Calculated properties

Compound & Symmetry & System & measured & Functional & Remark & Calculated band gap [eV] \\
\hline
NbSiC2 & P63mc & - & - & DFT (PBEsol) & - & 0.00 \\
orthorhombic tin(II) sulfide & No. 62 & - & band gap 1.08 eV (orthorhombic) & DFT (PBEsol) & doubtful: it relaxed to a cell whose proportions differ from the given one's by over 8% & 0.56 \\
Hf2PdN & R3m & - & - & DFT (PBEsol) & - & 0.00 \\
ZnAt2 & P-3m1 & - & - & rVV10 & - & 0.89 \\
silver aluminum diselenide (AgAlSe2) & No. 115 & +1.5% biaxial strain parallel to (001), zero out-of-plane strain & unstrained AgAlSe2 (chalcopyrite, I-42d): band gap 2.55 eV & WC & - & 0.57 \\
BeCu2SnTe4 & No. 82 & -0.8% uniaxial strain parallel to [100] & - & r2SCAN meta-GGA & - & 0.22 \\
YAuNi & No. 74 & - & - & PBEsol+DMFT & - & 0.00 \\
LiGa2Ge & No. 123 & - & - & DFT-LDA & - & 0.00 \\